pyrargyrite (Ag₃SbS₃) (R3c) | PW91 | CBM effective mass: 0.43 m_0
Cd1 S2 Zn1 (P4̄m2), uniaxially strained by +1% along [110] | GGA-PBEsol | CBM effective mass: 0.15 m_0
cubic perovskite CaHfO₃ | GGA-PBEsol | CBM effective mass: 0.50 m_0
spinel CoGa₂O₄, uniaxially strained by +2% along [110] | TASK (remark: doubtful: the result may have an error that comes from the set-up or the analysis) | CBM effective mass: 0.35 m_0